[r2SCAN+rVV10] pristine In0.5Ga0.5As(110), surface Ga atom (bonded to 3 As, and to Cl of the adsorbate; 0.4 Å below the adsorbate-free surface's top heavy atom) beside reacted SiCl4 (split into Cl3Si (on As) and Cl (on Ga)), surface coverage 0.69 nm⁻² (remark: the alloy is an ordered stand-in; other products may be lower): smallest bond length d(Ga–As) = 2.43 Å, max. Ga-As bond distance = 2.61 Å, Ga–Cl(ads) bond length = 2.19 Å